1. Rh$_{2}$LaSi$_{2}$N [I4/mmm]: r²SCAN phonon contribution to the basal-plane electrical resistivity at 300 K 29.90 μΩ cm, 300 K lattice-scattering resistivity along c 26.85 μΩ cm, electron-phonon coupling parameter 0.521, average distance an electron travels between collisions at 300 K 6.859 nm